First-principles data

BaSr3Sb4O14 (Amm2, #38) | MACE-MPA-0 (machine-learned potential) (remark: doubtful: the cell and its end members may not have kept one structure) | excess enthalpy over a mechanical mixture of Cmcm Sr2Sb2O7 and Cmcm Ba2Sb2O7: 6.216 meV/atom